Crystal, Symmetry, Case, Method, Remark, Result
zirconium diboride, "P6/mmm, no. 191", "brittle cleavage parallel to the (0001) crystallographic plane, AlB2-type, cleaved between atomic layers 1.78 Å apart to give Zr- and B-terminated surfaces", r2SCAN, r2SCAN probably overstates the clean faces' magnetism, cleavage stress σ at an opening of 1.05 Å (unrelaxed) 43.4 GPa; cleavage stress σ at an opening of 1.4 Å (unrelaxed) 34.8 GPa; cleavage stress σ at an opening of 1.9 Å (unrelaxed) 20.8 GPa; cleavage stress σ at an opening of 2.6 Å (unrelaxed) 6.80 GPa; cleavage stress σ at an opening of 3.6 Å (unrelaxed) 1.53 GPa
hydrolysis of the Si–H bond of SiHF2-H in water, -, "alternative associative route rather than the lowest found, in neat water with 3 additional explicit waters", ωB97M-V/SMD//B3LYP-D4, "this method missed its lab check; rough, as a constrained structure stands in for a saddle", largest free energy barrier at 25 °C measured from the reactants or any preceding minimum 69.1 kJ mol⁻¹
Σ5 (310)[001] symmetric tilt grain boundary in fcc Ag, -, "pulled along its normal at 0 K with the lateral lattice held, 40-site bicrystal 4.1 Å across at its narrowest with boundaries 13 Å apart, 450 eV cutoff, strain counted from the clean bicrystal's length", r2SCAN, -, "distance between the Ag-Ag neighbours that the load stretches most (at the highest stress) 4.70 Å; radius of the largest void, to the nearest nucleus (at the highest stress) 2.5 Å; largest lateral slip between neighbouring atoms (at the highest stress) 0.2 Å"
otherwise adsorbate-free Ge(001)-(2×1), -, "reaction GeH3* → GeH2* + H* (decomposition of an adsorbed fragment; the group's H moves to a surface Ge atom that is bonded to its site, and its Ge atom bonds to a surface Ge atom that is bonded to its site) at neighbouring atoms of two dimers in one row (Ge-GeH3 and Ge-H), in-plane supercell area 2.56 nm²", HSE06-D3(BJ)//r2SCAN+rVV10, "not checked against measurements; a state with two lone dangling bonds may have a lower, spin-polarized form", energy of the products relative to the reactants -0.04 eV
cleavage of the CH3CCH2–H bond in gas-phase C3H6, -, parent molecule: propene, r2SCAN-D4//ωB97X-D3(BJ), not checked against measurements, BDE(0 K) 4.30 eV
polar orthorhombic (Pca21) HfO2 with Ga on 12.5% of the cation sites and Ta on 12.5% of the cation sites, -, "unstressed, a single quasi-random Hf24Ga4Ta4O64 supercell, uniform P reversal in which polar and spacer layers trade places", LDA, not checked against measurements, "ferroelectric switching barrier 66.0 meV per formula unit; energy of the polarization-reversed state with respect to the starting state, for a fixed dopant arrangement 12.7 meV per formula unit; Ps along c (ΔP/2) 49.3 μC/cm2"
interstitial Li in amorphous TiO2, -, EF at midgap, r2SCAN, not checked against measurements; a learned potential made the glass, minimum-energy charge state q 1 e
N vacancy near the interface of Si3N4 on the polar faces of GaN, -, "1.4 Å into the GaN from interface 1, the Ga face, (0001), of GaN against Si3N4, total charge +2, reaction: H in the N vacancy → the vacancy + H on a nearby anion", HISS + transition-state theory with a kT/h prefactor, one path at one site in one model; not checked against measurements, log10 of the forward rate constant (s⁻¹) from the ZPE-corrected barrier at 125 °C -20.3; log10 of the forward rate constant (s⁻¹) from the ZPE-corrected barrier at 400 °C -6.5; log10 of the ZPE-corrected reverse rate constant in s⁻¹ at 125 °C -5.0; log10 of the ZPE-corrected reverse rate constant in s⁻¹ at 400 °C 2.5
amorphous InGaZnO4, -, "In atom (neighbours O at 2.10, 2.17, 2.19, 2.21, 2.25 and 2.34 Å; nearest metal Ga at 2.97 Å; 4.35 Å from the defect) at an O vacancy (charge +1; the missing O was bonded to 1 Ga and 2 Zn; nearest metals Ga at 1.7 Å, Zn at 2.1 Å, Zn at 2.4 Å, Ga at 3.2 Å and Ga at 3.4 Å)", LAK on r2SCAN geometries, a learned potential made the glass; it may ionize in a larger cell; this form is never the stable one in HSE06, integrated s spin density within the atom's PAW sphere 0.002 electrons; l = 1 projected spin population in the atom's PAW augmentation sphere 0.000 electrons; d-projected spin population within the atomic PAW sphere 0.000 electrons
an intermediate of the gas-phase silylation Rh(cod)Cp + SiH4 → Rh(SiH3)(cod) + CpH, -, "singlet, whose only reacting bonds are the old Rh-C and the new Rh-Si; cod: 1,5-cyclooctadiene", r2SCAN-D4//ωB97X-D3(BJ), not checked against measurements, relative enthalpy ΔH at 298 K (isolated reactants taken as zero) 64.2 kJ mol⁻¹
amorphous oxide with a metal composition of In:Ga:Zn = 2:1:1, -, "O atom (of a hydroxyl; neighbours Ga at 1.87 Å (which has 4 O), Ga at 1.92 Å (5 O); H at 1.004 Å; 1.0 Å from the defect) at an O vacancy holding two H (charge +2; as one H on metal and a hydroxyl; the missing O was bonded to 2 Ga and 1 Zn; nearest metals Ga at 1.8 Å, Ga at 1.9 Å, Zn at 2.1 Å, Ga at 2.5 Å and Ga at 3.7 Å)", r2SCAN, such values missed their lab check; a learned potential made the glass, ¹⁷O quadrupole coupling constant (C_Q) 6.50 MHz; electric field gradient asymmetry parameter 0.60
isolated slab with 5 metal-atom layers built from bulk P21/c HfO2 in the (-111) orientation, -, "biaxially strained by +3%, no adsorbates", one-shot HSE06 on r2SCAN+rVV10 orbitals and geometries, not checked against measurements, "surface energy (mean of both faces, relative to the equally strained crystal) 1.3 J m⁻²; ΔE vs. unstrained bulk m-phase (P21/c) 431.7 meV per cation; ΔE_bulk of the parent crystal at the same strain vs. the strain-free m-phase (P21/c) 66.4 meV per cation"
gaseous VOBr2, -, name: dibromooxovanadium, ωB97M-V without VV10//ωB97X-D3(BJ), -, electric dipole moment 0.25 D
gaseous C6H5O (SMILES Oc1[c]cccc1), -, -, ωB97M-V//ωB97X-D3(BJ), not checked against measurements, adiabatic EA 1.72 eV
"Pb/1H-MoS2 free-standing monolayer with one S2 double vacancy, both S atoms of a column removed (one Pb atom)", -, -, rev-vdW-DF2 on r2SCAN+rVV10 geometries, the same calculation in r2SCAN+rVV10 missed its lab check, "binding energy at the most stable site, relative to the free atom (positive = bound) 3.05 eV; transition-state energy for penetration relative to the free atom 1.53 eV; energy at the most stable site relative to an adatom on the pristine sheet -1.89 eV; relative energy of the pass-through transition state (zero: adatom on pristine sheet) 2.69 eV"
bare Ru(0001), -, "Cl atom (bonded to 3 Ru of the surface) of the adsorbed product of the step MoO2Cl2 → MoO2Cl* + Cl*, coverage 0.99 per nm²", PBEsol ΔSCF on r2SCAN+rVV10 geometries, not checked against measurements; the product may have lower forms, "Cl 2p3/2 BE shift (after adding the work function of the surface without adsorbates, reference: Cl attached to Mo in MoO2Cl2 vapor) -2.48 eV"